* excess fluorine atom in a-W64B20N16, mean across supercells: r²SCAN (remark: not checked against measurements; a most stable site has a host atom moved to another place, and a lower one may have been missed; a site's energy may be too low, if the glass itself settled; a cell of the glass isn't fully settled; a learned potential made the glass) ΔE_ZPE for the solution energy at the most stable site from F2(g) 0.02 eV
* tetragonal (P42/nmc) Hf0.5Zr0.5O2 co-doped with 9.38 at.% La and 9.38 at.% P (cation basis), zero external stress, random alloy modelled by one Hf13Zr13La3P3O64 SQS: r²SCAN (remark: the same calculation in r2SCAN+rVV10 missed its lab check; the tetragonal cell is distorted, and is tetragonal only on average) energy difference from the monoclinic phase, E − E_monoclinic -123.9 meV per formula unit
* RuO(EtCp) adsorbed on Ru(10-15) precovered with 11.8 O per nm², lateral cell area: 1.35 nm²: optB88-vdW//rev-vdW-DF2 (remark: the same calculation in rev-vdW-DF2 missed its lab check on clean surfaces; the layer rearranges into a higher form than its reference, and a lower one may exist; the search may have missed a lower arrangement of the layer) formation energy referenced to solid Ru and gas-phase CH4, H2O and H2 7.04 eV
* a 5-atom Bi cluster on bare Ge(100), with buckled dimers (p(2×2)), lowest flat-lying form: r2SCAN+rVV10 smallest Bi-Bi separation within the cluster 2.98 Å, shortest distance to a surface Ge atom 2.71 Å, Q_Bader of the cluster 0.36 e, Σm_Hirshfeld over the cluster atoms (spin only) 0.7 Bohr magnetons, cluster/support interaction energy with the isolated cluster kept at its adsorbed geometry (positive for attraction) 7.59 eV